Simulation summary

When Pb3O4 in Pbam, #55 is calculated with r2SCAN with spin–orbit coupling, the valence spin splitting is 0.00 meV, the valence spin splitting coefficient α is 0.00 eV Å, the conduction spin splitting is 0.00 meV and the conduction spin splitting coefficient α is 0.00 eV Å.
When Pb3Zn3WO6(PO4)2 in P321, #150 is calculated with r2SCAN with spin–orbit coupling, the valence spin splitting is 35 meV, the conduction spin splitting is 60 meV and the conduction spin splitting coefficient α is 0.30 eV Å.
We ran r2SCAN with spin–orbit coupling on MgSi2B12 in Pnma, #62 and found that its valence spin splitting is 0.00 meV, its valence spin splitting coefficient α is 0.00 eV Å, its conduction spin splitting is 0.00 meV and its conduction spin splitting coefficient α is 0.00 eV Å.
When KBS2 in R-3c, #167 is calculated with r2SCAN with spin–orbit coupling, the valence spin splitting is 0.00 meV, the valence spin splitting coefficient α is 0.00 eV Å, the conduction spin splitting is 0.00 meV and the conduction spin splitting coefficient α is 0.00 eV Å.
When Ag2VF7 in C2/c, #15 is calculated with r2SCAN with spin–orbit coupling, the valence spin splitting is 0.00 meV, the valence spin splitting coefficient α is 0.00 eV Å, the conduction spin splitting is 0.00 meV and the conduction spin splitting coefficient α is 0.00 eV Å.
When KAuBr4 in P21/c, #14 is calculated with r2SCAN with spin–orbit coupling, the valence spin splitting is 0.00 meV, the valence spin splitting coefficient α is 0.00 eV Å, the conduction spin splitting is 0.00 meV and the conduction spin splitting coefficient α is 0.00 eV Å.
When Rb2PdBi2 in Cmcm, #63 is calculated with r2SCAN with spin–orbit coupling, the valence spin splitting is 0.00 meV, the valence spin splitting coefficient α is 0.00 eV Å, the conduction spin splitting is 0.00 meV and the conduction spin splitting coefficient α is 0.00 eV Å.
When C11H11BrN2O2 in P21 is calculated with r2SCAN with spin–orbit coupling, the valence spin splitting is 4 meV and the conduction spin splitting is 0.00 meV.
When Li2TaNbO6 in P4mm, #99 is calculated with r2SCAN with spin–orbit coupling, the valence spin splitting is 0.00 meV and the conduction spin splitting is 0.00 meV.
We ran r2SCAN with spin–orbit coupling on KAuP2 in C2/c, #15 and found that its valence spin splitting is 0.00 meV, its valence spin splitting coefficient α is 0.00 eV Å, its conduction spin splitting is 0.00 meV and its conduction spin splitting coefficient α is 0.00 eV Å.
When CaPdCl6 in P-31c, #163 is calculated with r2SCAN with spin–orbit coupling, the valence spin splitting is 0.00 meV, the valence spin splitting coefficient α is 0.00 eV Å, the conduction spin splitting is 0.00 meV and the conduction spin splitting coefficient α is 0.00 eV Å.
When PtP2 in Pnnm, #58 is calculated with r2SCAN with spin–orbit coupling, the valence spin splitting is 0.00 meV, the valence spin splitting coefficient α is 0.00 eV Å, the conduction spin splitting is 0.00 meV and the conduction spin splitting coefficient α is 0.00 eV Å.
We ran r2SCAN with spin–orbit coupling on C14H10Cl2N2 in P21/c, #14 and found that its valence spin splitting is 0.00 meV, its valence spin splitting coefficient α is 0.00 eV Å, its conduction spin splitting is 0.00 meV and its conduction spin splitting coefficient α is 0.00 eV Å.
We ran r2SCAN with spin–orbit coupling on Na5AmO6 in C2/m, #12 and found that its valence spin splitting is 0.00 meV, its valence spin splitting coefficient α is 0.00 eV Å, its conduction spin splitting is 0.00 meV and its conduction spin splitting coefficient α is 0.00 eV Å.
We ran r2SCAN with spin–orbit coupling on Rb2Zr3OF12 in R-3m, #166 and found that its valence spin splitting is 0.00 meV, its valence spin splitting coefficient α is 0.00 eV Å, its conduction spin splitting is 0.00 meV and its conduction spin splitting coefficient α is 0.00 eV Å.
When PbInClF2 in P21/m, #11 is calculated with r2SCAN with spin–orbit coupling, the valence spin splitting is 0.00 meV, the valence spin splitting coefficient α is 0.00 eV Å, the conduction spin splitting is 0.00 meV and the conduction spin splitting coefficient α is 0.00 eV Å.
We ran r2SCAN with spin–orbit coupling on NaHS4 in P-1, #2 and found that its valence spin splitting is 0.00 meV, its valence spin splitting coefficient α is 0.00 eV Å, its conduction spin splitting is 0.00 meV and its conduction spin splitting coefficient α is 0.00 eV Å.
When CaTi2O5 in Pbam, #55 is calculated with r2SCAN with spin–orbit coupling, the valence spin splitting is 0.00 meV, the valence spin splitting coefficient α is 0.00 eV Å, the conduction spin splitting is 0.00 meV and the conduction spin splitting coefficient α is 0.00 eV Å.
We ran r2SCAN with spin–orbit coupling on P2NHF4 in P21/c, #14 and found that its valence spin splitting is 0.00 meV, its valence spin splitting coefficient α is 0.00 eV Å, its conduction spin splitting is 0.00 meV and its conduction spin splitting coefficient α is 0.00 eV Å.
We ran r2SCAN with spin–orbit coupling on NaGaThCl6 in P42nm, #102 and found that its valence spin splitting is 7 meV and its conduction spin splitting is 15 meV.
When C18H14Cl2N2Pd in C2/c, #15 is calculated with r2SCAN with spin–orbit coupling, the valence spin splitting is 0.00 meV, the valence spin splitting coefficient α is 0.00 eV Å, the conduction spin splitting is 0.00 meV and the conduction spin splitting coefficient α is 0.00 eV Å.
We ran r2SCAN with spin–orbit coupling on Lu2Si2O7 in C2/m, #12 and found that its valence spin splitting is 0.00 meV, its valence spin splitting coefficient α is 0.00 eV Å, its conduction spin splitting is 0.00 meV and its conduction spin splitting coefficient α is 0.00 eV Å.
We ran r2SCAN with spin–orbit coupling on Rb2GeAs2Se6 in P-3, #147 and found that its valence spin splitting is 0.00 meV, its valence spin splitting coefficient α is 0.00 eV Å, its conduction spin splitting is 0.00 meV and its conduction spin splitting coefficient α is 0.00 eV Å.
When Ba2CdS3 in Pnma, #62 is calculated with r2SCAN with spin–orbit coupling, the valence spin splitting is 0.00 meV, the valence spin splitting coefficient α is 0.00 eV Å, the conduction spin splitting is 0.00 meV and the conduction spin splitting coefficient α is 0.00 eV Å.